Task: estimate the HSE06-D3(BJ)//r2SCAN+rVV10 result for HfCl4 adsorbed on a full inhibitor layer of aniline (bound by aniline + NH2* → C6H6N* + NH3; 3.8 per nm²) on aminated monoclinic HfO2(001) with 3.8 × 10¹⁴ cm⁻² bridging NH2 and 3.8 × 10¹⁴ cm⁻² bridging OH (lateral cell area: 1.06 nm²) (remark: not checked against measurements; the slab has a lower form).
Answer: molecular ΔE_ads (negative for binding) -0.90 eV